crystal, system, theory, remark, "lowest segregation energy, referenced to a substitutional site in bulk Rh (negative values favour segregation) [eV]"
Cl located at the Σ5 (001) twist grain boundary of fcc Rh, one solute atom per 0.72 nm², DFT-r2SCAN, this method missed its lab check, -1.54